1. Zr₂N₂S (P-3m1, no. 164): r2SCAN hole mass (harmonic mean over directions) 0.456 m_e
2. Pb₂SSe (R3m, no. 160): PW91 hole mass (harmonic mean over directions) 0.627 m_e
3. LiHNb₂O₆ (R3, no. 146): AM05 hole mass (harmonic mean over directions) 1.797 m_e
4. Zn₂GeSiN₄ (P2₁, no. 4), +4.5% shear deformation between [001] and [010]: r2SCAN hole mass (harmonic mean over directions) 0.754 m_e, energy relative to the unstrained cell 7.295 meV/atom, shear stress 4.785 GPa
5. ZrNBr, sheet, -2% biaxial strain in its plane: PBEsol hole mass (harmonic mean over directions) 1.619 m_e, energy relative to the unstrained cell 11.96 meV/atom, mean in-plane stress, positive in tension -5.072 N/m
6. MgZnO2 (R-3m), -1.2% uniaxial strain along [0001]: LDA (remark: doubtful) hole mass (harmonic mean over directions) 1.098 m_e
7. Sc₃TaO₇ (C222₁, no. 20), under biaxial strain of -2% in the (001) plane: revTPSS hole mass (harmonic mean over directions) 1.864 m_e
8. GeSiO₄ (C2, no. 5), +1.5% biaxial strain parallel to (001), zero out-of-plane strain: PBEsol (remark: doubtful) hole mass (harmonic mean over directions) 3.173 m_e